First-principles data

[DFT-PBEsol] Ba2Pd [I41/amd, no. 141]: shear modulus = 10 GPa, Young's modulus = 24 GPa